Crystal; Symmetry; Theory; Result
barium platinum germanide (BaPtGe); P213, cubic; DFT (r2SCAN); "average net Bader charge per Ba atom 1.29 e; average net Bader charge per Pt atom -1.26 e; average net Bader charge per Ge atom -0.03 e"
As1 Au1 F6; C2/c, monoclinic; DFT (r2SCAN); volume 14.7 Å³/atom
La-Mg-Cu compound LaMgCu; Pmma, orthorhombic; DFT (r2SCAN); "ε2 at 3 eV excluding the intraband (Drude) term 8.4; ε2 at 5 eV excluding the intraband (Drude) term 5.4"
Ca-Pd-Au compound Ca2PdAu; P4/mmm, tetragonal; DFT (r2SCAN); "minimum Ca–Pd interatomic distance 3.05 Å; minimum Ca–Au interatomic distance 3.11 Å"
Mg-Pt-Cu compound Mg8PtCu2; C2/m, monoclinic; DFT (r2SCAN); "L* value 91; CIELAB a* -1; CIELAB yellow-blue coordinate b* 3; CIELAB chroma 4"
C14H15N3; P-1; r2SCAN+rVV10 shifted to the HSE06 gap; "calculated absorption onset energy minus bandgap 0.06 eV; direct absorption edge (α = 10 μm⁻¹) 2.06 eV; limiting efficiency of a 0.5-micrometre-thick solar cell based on the direct absorption spectrum 16.0 %"
Sc2CoAs; P21/m; DFT (r2SCAN); "Vzz(Co) 7.55 ×10²¹ V/m²; η of the EFG at Co 0.03; unsigned quadrupole coupling constant (QCC) of Co 76.7 MHz; frequency of the uppermost Co NQR line 16.4 MHz; Vzz(As) 4.23 ×10²¹ V/m²; η of the EFG at As 0.56"
Cr1 H3 O3; R-3, rhombohedral; r2SCAN+U shifted to the HSE06 gap; "static refractive index n(0) 1.82; high-frequency dielectric constant 3.32; n at 589 nm 1.85; birefringence in the long-wavelength limit 0.000; optical anisotropy Δn (589 nm) 0.000; Abbe number 39"
calcium iridium zinc germanide (Ca2IrZn3Ge4); P-4m2, tetragonal; DFT (r2SCAN); "bandwidth of hyperbolic dispersion 0.00 eV; average interband dielectric loss factor ε″ over the 800–2500 nm band 34"
yttrium manganese iron silicide (Y2MnFeSi2); P-4m2, tetragonal; DFT (r2SCAN); "modulus of rigidity (G) 58.3 GPa; elastic modulus (E) 143 GPa; Poisson ratio 0.23; crystallographic density Dx 5.10 g/cc; inverse volume compressibility 87.1 GPa; universal elastic anisotropy index 0.48"
CaRh2GaGe; P4/nmm; DFT (r2SCAN); "minimum Rh–Ge interatomic distance 2.43 Å; minimum Rh–Ga interatomic distance 2.50 Å; minimum Ca–Rh interatomic distance 3.18 Å"
actinium manganese tin oxide (Ac2MnSnO6); C2/m, monoclinic; r2SCAN+U; "electron effective mass along b 0.35 m0; effective mass of conduction electrons along a direction inclined 4° to the reciprocal lattice vector a* 0.39 m0; electron effective mass at 4° from the c axis 0.44 m0"
HfGe; Cmcm; DFT (r2SCAN); "average Bader volume of Hf 15.2 Å3; average Bader volume of Ge 21.1 Å3"
copper ruthenium oxide (CuRuO4); I41/a, tetragonal; r2SCAN+U+rVV10; "unscreened Drude plasma frequency ħω_p 2.56 eV; unscreened plasma energy (minimum over polarisation directions) 1.77 eV; lowest bulk plasmon energy 8.73 eV; solar absorptivity of the opaque material 65 %; luminous transmittance T_lum for a 10 nm thin film 38 %; bandwidth of hyperbolic dispersion 0.00 eV"
As2 Au1 N1 Sr6; P21/c, monoclinic; r2SCAN+rVV10; "5d-projected electron count per Au site in the occupied bands 9.9; barycentre of the filled part of the Au 5d band referenced to the Fermi energy -4.84 eV; 4s-projected electron count per As site in the occupied bands 1.8; barycentre of the filled part of the As 4s band referenced to the Fermi energy -10.33 eV; 4p-projected electron count per As site in the occupied bands 4.9; barycentre of the filled part of the As 4p band referenced to the Fermi energy -2.24 eV"
NaTl3U2S6; C2/m; r2SCAN+rVV10; "unscreened plasma frequency 0.44 eV; RMS Fermi velocity 0.74 ×10⁵ m/s; bulk resistivity × electron mean free path 234 ×10⁻¹⁶ Ω m²; smallest intraband plasma frequency 0.18 eV; ωp,max 0.67 eV; ρλ along the most favorable axis 138 ×10⁻¹⁶ Ω m²"
sodium thallium indium bromide (NaTl2InBr6); R-3, rhombohedral; r2SCAN+rVV10; "average Bader volume of Na 9.3 Å3; average Bader volume of Tl 33.7 Å3; average Bader volume of In 14.8 Å3; average Bader volume of Br 37.3 Å3"
C24H20BrNO3; P1, triclinic; r2SCAN+rVV10; "minimum C–H interatomic distance 1.08 Å; minimum C–O interatomic distance 1.21 Å; minimum C–N interatomic distance 1.36 Å; first-neighbor distance r(C–C) 1.39 Å; minimum C–Br interatomic distance 1.90 Å"
C18H14ClF3O2; P21, monoclinic; r2SCAN+rVV10 shifted to the HSE06 gap; "direct absorption edge (α = 1 μm⁻¹) 4.74 eV; calculated absorption onset energy minus bandgap 0.19 eV; direct absorption edge (α = 10 μm⁻¹) 4.93 eV; absorption coefficient at 589 nm from direct transitions 0.00 per μm; limiting efficiency of a 0.5-micrometre-thick solar cell based on the direct absorption spectrum 0.0 %"
calcium rhodium arsenide (CaRhAs2); Pnma, orthorhombic; DFT (r2SCAN); "average Bader volume of Ca 13.6 Å3; average Bader volume of Rh 17.8 Å3; average Bader volume of As 24.8 Å3"
rubidium neptunium plutonium sulfide (Rb3NpPu3S8); R-3m, rhombohedral; r2SCAN+rVV10; "Np magnetic moment 3.04 Bohr magnetons; Pu magnetic moment 4.72 Bohr magnetons"
barium europium vanadium oxide (BaEu2V2O8); R-3m, rhombohedral; DFT (r2SCAN); "distance to the convex hull 18 meV atom⁻¹; cohesive energy per atom 6.07 eV/atom; crystallographic density Dx 6.05 g/cc"
Ti-V-Mn-Co compound TiVMnCo; P4mm, tetragonal; DFT (r2SCAN); calculated Eg 0.00 eV
C10H11ClN2OS; P-1, triclinic; r2SCAN+rVV10; "effective mass of conduction electrons along a direction inclined 14° to the reciprocal lattice vector a* 3.0 m0; electron effective mass at 10° from the c axis 5.8 m0; conduction-band effective mass 8° off the ac-plane normal 22 m0"